DFT results

compound; space group; system; theory; remark; highest Γ-point phonon frequency [1/cm]
In2N4ScY; No. 139; 16 GPa; r²SCAN; without LO-TO splitting; 557
ClFISc; No. 160; -; r²SCAN+D3(BJ); without LO-TO splitting; 350